First-principles data

HSE06 on r²SCAN geometries gives an O atom (bonded to 3 In; 2.93 Å from the defect) at an O vacancy (charge +2; the missing O was bonded to 3 In; nearest metals In at 2.4 Å, In at 2.6 Å, In at 2.8 Å, In at 2.8 Å and Ga at 2.9 Å) in amorphous In-Ga oxide (In:Ga = 3:1) (remark: such values missed their lab check; a learned potential made the glass) a ¹⁷O quadrupole coupling C_Q (eQV_zz/h) of 5.46 MHz.

r²SCAN gives an O atom (bonded to 1 In and 3 Zn; 2.77 Å from the defect) at an O vacancy (charge +2; the missing O was bonded to 1 In and 2 Zn; nearest metals Zn at 2.1 Å, Zn at 2.1 Å, In at 2.5 Å, In at 3.4 Å and Zn at 3.5 Å) in a-InZnO (In:Zn = 1:1) (remark: such values missed their lab check; a learned potential made the glass) a ¹⁷O quadrupole coupling C_Q (eQV_zz/h) of 2.12 MHz and a η (EFG) of 0.17.

HSE06 on r²SCAN geometries gives an O atom (bonded to 2 In and 2 Ga; to 1 In and 2 Ga without the defect; 3.68 Å from the defect) at an O vacancy (charge +2; the missing O was bonded to 2 Ga and 1 Zn; nearest metals Ga at 2.0 Å, Zn at 2.1 Å, Zn at 2.7 Å, Ga at 3.2 Å and Ga at 3.2 Å) in amorphous oxide with a metal composition of In:Ga:Zn = 2:3:1 (remark: such values missed their lab check; a learned potential made the glass; includes a lasting rearrangement of the glass) a ¹⁷O quadrupole coupling C_Q (eQV_zz/h) of -3.17 MHz.

r²SCAN predicts that an O atom (bonded to 3 Ga; 3.92 Å from the defect) at interstitial H (charge -1; as H on metal; nearest metals Ga at 1.6 Å, Ga at 1.6 Å, Ga at 2.9 Å, Ga at 3.0 Å and Ga at 3.3 Å) in a-GaZnO (Ga:Zn = 5:1) (remark: such values missed their lab check; a learned potential made the glass; usually not the lowest form at this charge) has a ¹⁷O quadrupole coupling C_Q (eQV_zz/h) of 5.52 MHz and a η (EFG) of 0.10.

HSE06 on r²SCAN geometries gives an O atom (bonded to 3 In and 1 Zn; 2.81 Å from the defect) (the higher in coupling of 2 such) at an O vacancy with one H 4.1 Å away (charge +1; as H on metal; the missing O was bonded to 4 In; the metals nearest to the vacant site are In at 2.2 Å, In at 2.3 Å, In at 2.5 Å, In at 2.7 Å and Zn at 2.9 Å) in a-InZnO (In:Zn = 5:1) (remark: such values missed their lab check; a learned potential made the glass; the sign means little, as η is near 1) a ¹⁷O quadrupole coupling C_Q (eQV_zz/h) of -1.48 MHz.

LAK on r²SCAN geometries gives an O atom (bonded to 4 Zn; 2.77 Å from the defect) at an O vacancy holding one H (charge -1; as H on metal; the missing O was bonded to 1 In and 2 Zn; nearest metals Zn at 1.2 Å, In at 1.8 Å, Zn at 2.0 Å, Zn at 3.2 Å and Zn at 3.3 Å) in amorphous oxide with a metal composition of In:Ga:Zn = 2:1:3 (remark: such values missed their lab check; a learned potential made the glass; it may ionize in a larger cell; metals trap two of the electrons, and in HSE06 such forms are almost never as stable as charge +1) a ¹⁷O quadrupole coupling C_Q (eQV_zz/h) of 2.00 MHz.

HSE06 on r²SCAN geometries predicts that an O atom (neighbours Zn at 1.94 Å (which has 4 O), Zn at 1.95 Å (4 O), Zn at 2.02 Å (4 O), In at 2.23 Å (6 O); 3.99 Å from the defect) at an O vacancy (charge 0; the missing O was bonded to 2 In and 2 Zn; nearest metals In at 1.2 Å, Zn at 2.0 Å, In at 2.5 Å, Zn at 2.7 Å and Zn at 3.6 Å) in amorphous In-Zn oxide (In:Zn = 1:5) (remark: such values missed their lab check; a learned potential made the glass) has a ¹⁷O quadrupole coupling C_Q (eQV_zz/h) of 2.37 MHz and a η (EFG) of 0.51.

LAK on r²SCAN geometries predicts that an O atom (bonded to 1 In and 3 Ga; 2.89 Å from the defect) at an O vacancy (charge 0; the missing O was bonded to 3 Ga; nearest metals Ga at 1.5 Å, Ga at 1.5 Å, Ga at 2.4 Å, Ga at 3.0 Å and Ga at 3.0 Å) in amorphous In-Ga oxide (In:Ga = 1:2) (remark: such values missed their lab check; a learned potential made the glass) has a ¹⁷O quadrupole coupling C_Q (eQV_zz/h) of 3.64 MHz.

r²SCAN with semicore states predicts that an O atom (bonded to 4 In at 2.10 to 2.22 Å) in amorphous In2O3 (non-defective cell, melt-quench realization 5) (remark: such values missed their lab check; a learned potential made the glass) has a ¹⁷O quadrupole coupling C_Q (eQV_zz/h) of -1.23 MHz.

r²SCAN with semicore states gives an O atom (bonded to 1 In and 2 Ga at 1.83 to 2.09 Å) in amorphous In-Ga oxide (In:Ga = 1:5) (defect-free, quenched sample 6) (remark: such values missed their lab check; a learned potential made the glass) a ¹⁷O quadrupole coupling C_Q (eQV_zz/h) of 5.28 MHz.

HSE06 on r²SCAN geometries gives an O atom (bonded to 1 In and 2 Ga; 3.21 Å from the defect) at interstitial H (charge +1; as a hydroxyl; nearest metals Zn at 2.4 Å, Zn at 2.5 Å, Zn at 2.7 Å, Zn at 2.8 Å and Ga at 3.1 Å) in amorphous oxide with a metal composition of In:Ga:Zn = 3:1:2 (remark: such values missed their lab check; a learned potential made the glass) a ¹⁷O quadrupole coupling C_Q (eQV_zz/h) of 5.90 MHz.

HSE06 on r²SCAN geometries gives an O atom (bonded to 2 In and 1 Ga; to 2 In and 2 Ga without the defect; 2.58 Å from the defect) at interstitial H (charge -1; as H on metal; nearest metals Ga at 1.7 Å, In at 2.1 Å, In at 2.1 Å, In at 2.9 Å and Ga at 3.2 Å) in amorphous oxide with a metal composition of In:Ga:Zn = 3:2:1 (remark: such values missed their lab check; a learned potential made the glass; usually not the lowest form at this charge) a ¹⁷O quadrupole coupling C_Q (eQV_zz/h) of 2.75 MHz.

LAK on r²SCAN geometries gives an O atom (bonded to 2 In and 2 Zn at 1.94 to 2.17 Å) in a-InZnO (In:Zn = 1:2) (non-defective cell, melt-quench realization 3) (remark: such values missed their lab check; a learned potential made the glass) a ¹⁷O quadrupole coupling C_Q (eQV_zz/h) of -1.69 MHz.

HSE06 on r²SCAN geometries predicts that an O atom (bonded to 2 In and 1 Ga; 2.67 Å from the defect) at an O vacancy holding two H (charge +2; as one H on metal and a hydroxyl; the missing O was bonded to 3 In and 1 Ga; nearest metals In at 2.0 Å, In at 2.2 Å, Ga at 2.4 Å, In at 2.8 Å and In at 3.8 Å) in amorphous In-Ga oxide (In:Ga = 1:1) (remark: such values missed their lab check; a learned potential made the glass) has a ¹⁷O quadrupole coupling C_Q (eQV_zz/h) of 5.18 MHz.

HSE06 on r²SCAN geometries gives an O atom (bonded to 3 In; 2.98 Å from the defect) at interstitial H (charge -1; as a hydroxyl; nearest metals Zn at 2.6 Å, In at 2.9 Å, In at 2.9 Å, Ga at 3.0 Å and In at 3.1 Å) in amorphous oxide with a metal composition of In:Ga:Zn = 3:1:1 (remark: such values missed their lab check; a learned potential made the glass; it may ionize in a larger cell; metals trap two of the electrons, and in HSE06 such forms are almost never as stable as charge +1) a ¹⁷O quadrupole coupling C_Q (eQV_zz/h) of 6.23 MHz.

LAK on r²SCAN geometries gives an O atom (bonded to 2 Ga and 1 Zn at 1.82 to 2.00 Å) in a-GaZnO (Ga:Zn = 1:5) (non-defective cell, melt-quench realization 7) (remark: such values missed their lab check; a learned potential made the glass) a ¹⁷O quadrupole coupling C_Q (eQV_zz/h) of 4.44 MHz.

LAK on r²SCAN geometries gives an O atom (bonded to 1 In and 2 Ga; 3.58 Å from the defect) at an O vacancy holding one H (charge -1; as H on metal; the missing O was bonded to 1 In and 2 Ga; nearest metals Ga at 1.7 Å, Ga at 1.8 Å, In at 2.4 Å, Zn at 2.8 Å and Zn at 3.2 Å) in amorphous InGaZnO4 (remark: such values missed their lab check; a learned potential made the glass; metals trap two of the electrons, and in HSE06 such forms are almost never as stable as charge +1) a ¹⁷O quadrupole coupling C_Q (eQV_zz/h) of 5.64 MHz.

LAK on r²SCAN geometries gives an O atom (bonded to 1 In and 3 Zn; to 1 In and 2 Zn without the defect; 3.14 Å from the defect) at an O vacancy (charge 0; the missing O was bonded to 2 In and 2 Zn; nearest metals Zn at 1.4 Å, In at 1.8 Å, Zn at 2.3 Å, In at 3.1 Å and Zn at 3.2 Å) in amorphous oxide with a metal composition of In:Ga:Zn = 1:3:2 (remark: such values missed their lab check; a learned potential made the glass) a ¹⁷O quadrupole coupling C_Q (eQV_zz/h) of -3.01 MHz.

LAK on r²SCAN geometries predicts that an O atom (bonded to 2 In, 1 Ga and 1 Zn; 3.59 Å from the defect) at interstitial H (charge +1; as a hydroxyl; nearest metals Zn at 2.4 Å, Ga at 2.5 Å, In at 2.7 Å, Zn at 2.8 Å and Zn at 2.9 Å) in amorphous oxide with a metal composition of In:Ga:Zn = 1:2:1 (remark: such values missed their lab check; a learned potential made the glass) has a ¹⁷O quadrupole coupling C_Q (eQV_zz/h) of -3.40 MHz.

HSE06 on r²SCAN geometries gives an O atom (bonded to 2 Ga and 1 Zn; 3.19 Å from the defect) at interstitial H (charge -1; as H on metal; nearest metals Ga at 1.6 Å, Ga at 3.3 Å, Ga at 3.4 Å, Ga at 3.5 Å and Ga at 3.5 Å) in a-GaZnO (Ga:Zn = 2:1) (remark: such values missed their lab check; a learned potential made the glass; usually not the lowest form at this charge; the sign means little, as η is near 1) a ¹⁷O quadrupole coupling C_Q (eQV_zz/h) of 5.02 MHz.

r²SCAN predicts that an O atom (bonded to 3 Zn; 3.16 Å from the defect) at an O vacancy (charge 0; the missing O was bonded to 1 Ga and 3 Zn; nearest metals Zn at 1.5 Å, Ga at 1.7 Å, Zn at 2.2 Å, Zn at 2.2 Å and Zn at 3.3 Å) in a-GaZnO (Ga:Zn = 1:2) (remark: such values missed their lab check; a learned potential made the glass) has a ¹⁷O quadrupole coupling C_Q (eQV_zz/h) of 5.12 MHz and a η (EFG) of 0.66.

HSE06 on r²SCAN geometries gives an O atom (bonded to 2 Ga and 1 Zn; 3.60 Å from the defect) at an O vacancy (charge 0; the missing O was bonded to 1 Ga and 2 Zn; nearest metals Ga at 1.5 Å, Zn at 1.8 Å, Zn at 2.1 Å, Ga at 2.8 Å and Ga at 3.3 Å) in a-GaZnO (Ga:Zn = 1:1) (remark: such values missed their lab check; a learned potential made the glass; the sign means little, as η is near 1) a ¹⁷O quadrupole coupling C_Q (eQV_zz/h) of -4.01 MHz.

r²SCAN gives an O atom (bonded to 1 In, 1 Ga and 2 Zn; 3.17 Å from the defect) at an O vacancy holding one H (charge -1; as H on metal; the missing O was bonded to 2 In and 2 Zn; nearest metals Zn at 1.9 Å, In at 2.1 Å, Zn at 2.7 Å, In at 3.0 Å and Ga at 3.2 Å) in amorphous oxide with a metal composition of In:Ga:Zn = 1:1:2 (remark: such values missed their lab check; a learned potential made the glass; metals trap two of the electrons, and in HSE06 such forms are almost never as stable as charge +1) a ¹⁷O quadrupole coupling C_Q (eQV_zz/h) of -4.07 MHz and a η (EFG) of 0.56.

LAK on r²SCAN geometries predicts that an O atom (bonded to 2 In and 1 Ga; 3.05 Å from the defect) at an O vacancy (charge 0; the missing O was bonded to 2 Ga and 1 Zn; nearest metals Ga at 1.5 Å, Ga at 1.7 Å, Zn at 2.1 Å, Ga at 3.2 Å and In at 3.5 Å) in amorphous In-Ga-Zn oxide (In:Ga:Zn = 10:1:1) (remark: such values missed their lab check; a learned potential made the glass; it may ionize in a larger cell) has a ¹⁷O quadrupole coupling C_Q (eQV_zz/h) of 3.74 MHz.

r²SCAN gives an O atom (bonded to 3 In and 1 Zn; 2.91 Å from the defect) at an O vacancy with one H 3.3 Å away (charge -1; as H on metal; the missing O was bonded to 2 In and 2 Zn; the metals nearest to the vacant site are In at 1.6 Å, Zn at 1.8 Å, Zn at 2.0 Å, Zn at 2.3 Å and Zn at 3.6 Å) in amorphous oxide with a metal composition of In:Ga:Zn = 5:1:6 (remark: such values missed their lab check; a learned potential made the glass; it may ionize in a larger cell; metals trap two of the electrons, and in HSE06 such forms are almost never as stable as charge +1) a ¹⁷O quadrupole coupling C_Q (eQV_zz/h) of -1.33 MHz and a η (EFG) of 0.58.

HSE06 on r²SCAN geometries gives an O atom (bonded to 3 In and 1 Ga; 3.20 Å from the defect) at an O vacancy with one H 4.4 Å away (charge +1; as H on metal; the missing O was bonded to 1 In and 2 Ga; the metals nearest to the vacant site are Ga at 2.1 Å, Ga at 2.5 Å, In at 2.7 Å, In at 3.1 Å and Ga at 3.2 Å) in amorphous In-Ga oxide (In:Ga = 2:1) (remark: such values missed their lab check; a learned potential made the glass) a ¹⁷O quadrupole coupling C_Q (eQV_zz/h) of -3.05 MHz.

r²SCAN predicts that an O atom (bonded to 3 Ga; 3.34 Å from the defect) at interstitial H (charge -1; as H on metal; nearest metals Ga at 1.6 Å, Zn at 2.7 Å, Ga at 3.1 Å, Ga at 3.2 Å and Zn at 3.3 Å) in amorphous oxide with a metal composition of In:Ga:Zn = 1:4:1 (remark: such values missed their lab check; a learned potential made the glass; usually not the lowest form at this charge) has a ¹⁷O quadrupole coupling C_Q (eQV_zz/h) of 5.26 MHz and a η (EFG) of 0.60.